DFT results

DFT (r2SCAN) predicts that a neutral nickel antisite on the ruthenium site (Ni_Ru) in WRuNi₂ [P4/mmm] (32-atom cell) has an average DOS within approximately ±0.4 eV of the Fermi level of 0.788 states/eV per atom. DFT (r2SCAN) gives a neutral arsenic antisite on the sulfur site (As_S) (site 1 of 2) in La₄GeAsS₂ [P2/m] (32-atom cell) an average DOS within approximately ±0.4 eV of the Fermi level of 0.243 states/eV per atom. HSE03 predicts that the (100) Ca₄Pd₂N surface [I4/mmm] (9.3 Å film) has a calculated energy band gap of 0.00 eV. DFT (r2SCAN) gives a neutral missing molybdenum atom (Va_Mo) (site 2 of 3) in V₃Mo₅N₈ [P3̄m1] (32-atom cell) an average DOS within approximately ±0.4 eV of the Fermi level of 0.454 states/eV per atom.